DFT results

## triclinic TlGa25SbAs25 (P1)
r²SCANh results
formation energy from the elements: -0.45 eV atom⁻¹

## tetragonal Ti5Fe2Ru8Sn2Si3 (I4/mmm), (114) slab
r²SCAN+rVV10 results
surface energy per unit area: 2.95 J/m²